## YInSe3 in P21/m, (100) surface, 13.9 Å film
rSCAN results
remark: doubtful: it includes the strain energy of another functional's geometry
γ_surf: 0.20 J m-2

## Sn2Si4C5Ge in P2, neutral Si interstitial, supercell size: 24 atoms
DFT (r2SCAN) results
calculated ε(lowest unoccupied) − ε(highest occupied): 0.148 eV

## ScGdGe(0 0 1) slab in I4/mmm, 15.5 Å thick
DFT (r2SCAN) results
electron work function: 2.74 eV

## InAlSe2 in C2/c, (001) surface, 17.2 Å film
HSEsol results
calculated min. direct gap: 1.540 eV

## CuPd2Hf(1 0 0) slab in Pmmn, 9.1 Å thick
DFT (r2SCAN) results
mean nearest-neighbour (NN) spacing: 2.688 Å
film thickness t from the outermost nuclear positions: 6.849 Å
separation of the closest pair of atoms: 2.660 Å

## ZrSc3Co8Al4 in Pm-3m
hybrid DFT (HSE06) results
remark: doubtful
ΔH_f: -0.45 eV/atom

## In7P3As3Sb in Imm2, neutral vacant In site (site 5 of 7), 28-atom supercell, referenced to the pure elements
MS-PBEl results
remark: doubtful: it includes the strain energy of another functional's geometry
defect formation enthalpy ΔH_f: 3.88 eV

## ordered Hf2Ni2AlSb0.5As0.5 in I-4
DFT (r2SCAN) results
ΔH_f: -0.73 eV/atom

## RbGaSbH in P3m1, Te substituting for Sb, 1 in 9
DFT (r2SCAN) results
lattice parameter along the a axis: 4.451 Å
lattice constant c: 6.216 Å
doped-site bond distance d_avg, averaged over the 3 nearest neighbours: 2.796 Å
relative change in volume per atom: 1.199 %

## ordered In0.2Ga0.6Al0.2P in Imm2
hybrid DFT (HSE06) results
calculated min. direct gap: 2.112 eV
hole effective mass (harmonic mean over directions): 0.276 mₑ

## NiVLaP2(1 0 0) slab in I-4m2, 3.8 Å thick
hybrid DFT (HSE06) results
calculated E_g: 0.89 eV

## NiK2O2, film, in (110) orientation,, approx. thickness 11 Å, Mn instead of the outermost Ni
DFT (r2SCAN) results
ionisation energy: 3.17 eV